Compound, Symmetry, Method, Result
Pb₂Sb₂O₄BrCl, Amm2, PBEsol, "Voigt–Reuss–Hill shear modulus 26.17 GPa; aggregate Young's modulus Y (VRH) 67.65 GPa; Γ-point frequency of the computational cell's topmost phonon branch 548.9 cm^-1; energy of mixing ΔE_mix (reference states: PbSbO₂Br and PbSbO₂Cl, both in space group Cmcm) 2.480 meV per atom; Poisson's ratio (Hill) 0.292; polycrystalline P-wave velocity 3.487 km s⁻¹"
CsAuMgTe2, Cmme, WC, calculated energy gap 2.08 eV